Simulation summary

Compound & System & Method & Remark & Quadrupole coupling C_Q of ¹¹⁵In [MHz] \\
\hline
amorphous InGaZnO4 of low density (4.75 g/cm³) & In atom (bonded to 3 O and 1 H; to 4 O without the defect; 1.96 Å from the defect) at an O vacancy holding one H (charge -1; as H on metal; the missing O was bonded to 2 In and 1 Ga; nearest metals Ga at 1.9 Å, In at 2.0 Å, In at 3.1 Å, Zn at 3.1 Å and In at 3.8 Å) & LAK on r²SCAN geometries & such values missed their lab check, which had only other elements; a learned potential made the glass; it may ionize in a larger cell; metals trap two of the electrons, and in HSE06 such forms are almost never as stable as charge +1 & 320 \\